DFT results

[DFT-LDA] periodic stack of TiO2 and SiO2 (110) layers sharing one rutile lattice, 2 and 2 cation planes in turn, stress-free, space group Pma2, the ideal rutile cell's axes a ≤ b, single domain at 0 K and fixed strain (remark: the same calculation in r2SCAN+rVV10 missed its lab check; functionals disagree on whether it's polar; the cell is polar, so this may be a frozen ferroelectric's response; its symmetry isn't settled; undoped rutile TiO2 comes out much too soft): permittivity between fields of ±1 MV/cm (normal to the layers) = 23.1, polarization induced by 1 MV/cm (normal to the layers) = 1.95 μC/cm², energy density stored at 1 MV/cm (normal to the layers) = 0.94 J/cm³
[r2SCAN+rVV10 with PBEsol's Born charges and ε∞] SrHfO3 perovskite, -2% biaxially strained (001) film, P21/m structure, pseudo-cubic axes a ≤ b, single-domain fixed-strain response at 0 K (remark: not checked against measurements): permittivity between fields of ±1 MV/cm (normal to the film) = 32.4, polarization induced by 1 MV/cm (normal to the film) = 2.78 μC/cm², energy density stored at 1 MV/cm (normal to the film) = 1.38 J/cm³
[DFT (PBEsol)] perovskite (SrHfO3)_8 containing 6 substitutional Ca at Sr positions, one quasi-random atomic arrangement, lattice vectors frozen at their stress-free values, symmetry P21/m, pseudo-cubic axes a, b, c from shortest to longest, one domain at 0 K (remark: not checked against measurements): permittivity between fields of ±1 MV/cm (along a) = 37.8, polarization induced by 1 MV/cm (along a) = 3.26 μC/cm², energy density stored at 1 MV/cm (along a) = 1.63 J/cm³
[DFT (PBEsol)] anatase TiO2 with 1 N for O and 1 F for O in 8 formula units, lowest arrangement found, stress-free, space group Cmm2, the ideal anatase cell's axes a ≤ b, single domain at 0 K and fixed strain (remark: the same calculation in r2SCAN+rVV10 missed its lab check): permittivity between fields of ±1 MV/cm (along b) = 68.0, polarization induced by 1 MV/cm (along b) = 5.93 μC/cm², energy density stored at 1 MV/cm (along b) = 2.91 J/cm³